According to r2SCAN+rVV10, one Kr atom in amorphous-phase ZrSiO4 (at one cell's bottleneck, in a ring of 2 Zr, 4 Si and 6 O atoms, centred 1.66 Å from the nearest atom of the undisturbed glass, closest contact Kr to O 2.57 Å, at the transition state) (remark: a learned potential made the glass; bonds of the glass change) has a Bader topological charge of Kr of 0.01 e, a Δr_max of the host atoms of 1.17 Å and a strain energy E_strain of the host glass of 2.46 eV.